Computed values

r2SCAN predicts that chromium at the coincidence interface joining Ru(0001) to β-Si<sub>3</sub>N<sub>4</sub>(0001) (substituting at the Ru site of greatest compression, areal density one solute per 1.58 nm², 25:3 cell matching, rotation angle 30°, Si<sub>3</sub>N<sub>4</sub> in-plane strains of 2.6% and 2.6%) (remark: not checked against measurements; an idealized interface, with no sites tried inside the Si3N4) has a dopant or impurity segregation energy, bulk Ru substitutional site as zero (negative if trapped) of -0.48 eV.
RPBE predicts that Ag at the coincidence interface of Ru(0001) with N-terminated TiN(111) (one solute atom per 1.01 nm², matched at 16:13 surface cells, rotated by 13.9°, TiN strained by 0.3% and 0.3%) (remark: not checked against measurements; an idealized interface, with no sites tried inside the TiN) has a min E<sub>seg</sub> vs. substitutional solute in bulk Ru (E<sub>seg</sub> < 0: segregation favored) of -0.81 eV.